{"compound": "ordered Ga0.5Al0.5As0.125Sb0.875", "space_group": "Cm, monoclinic", "method": "PET-MAD-S 1.6 (machine-learned potential)", "bulk modulus [GPa]": 52}
{"compound": "ScTi2Sb", "space_group": "Cmcm", "method": "PET-MAD-S 1.6 (machine-learned potential)", "bulk modulus [GPa]": 82}
{"compound": "AuGa5Te8", "space_group": "P-42m", "method": "PBEsol", "bulk modulus [GPa]": 35}
{"compound": "Mg2PbSnTe4", "space_group": "P2/m, monoclinic", "method": "PET-OMAD-S (machine-learned potential)", "bulk modulus [GPa]": 45}
{"compound": "Co2NiCu2", "space_group": "I4mm", "method": "MACE-MPA-0 (machine-learned potential)", "bulk modulus [GPa]": 173}
{"compound": "ordered In0.6Al0.3Ga0.1P", "space_group": "C2, monoclinic", "method": "GFN1-xTB (tight binding)", "bulk modulus [GPa]": 70}
{"compound": "TiNbMnRu", "space_group": "P4mm, tetragonal", "method": "PET-OMat-S (machine-learned potential)", "bulk modulus [GPa]": 203}
{"compound": "Rh4Ni3PtGe4", "space_group": "P-43m", "method": "PBEsol", "bulk modulus [GPa]": 193}
{"compound": "Co8Au", "space_group": "I4/mmm, tetragonal", "method": "EAM (force field)", "bulk modulus [GPa]": 174}
{"compound": "Ba2NiF6", "space_group": "P-3m1", "method": "PBEsol", "bulk modulus [GPa]": 80}
{"compound": "Zr3C2", "space_group": "Immm, orthorhombic", "method": "PET-OMat-S (machine-learned potential)", "bulk modulus [GPa]": 154}
{"compound": "Co5Ga4Ge", "space_group": "P4/mmm", "method": "PBEsol", "bulk modulus [GPa]": 194}